DFT results

Task: estimate the r2SCAN+rVV10 result for monoclinic Tl2Ag2ThS4 [C2/m].
Answer: volume 24.7 Å³/atom